Computed values

- BiO2 in C2/c, No. 15: r²SCAN hole Fröhlich polaron binding energy 170 meV, Fröhlich binding energy for electrons 92 meV
- Ag2HgSnTe3S in Cm, electrons: HSE06 with spin–orbit coupling thermopower at 900 K for a doping level of 1e+18 cm⁻³ -244 uV/K, thermopower at 900 K for a doping level of 1e+19 cm⁻³ -238 uV/K, thermopower at 900 K for a doping level of 1e+20 cm⁻³ -134 uV/K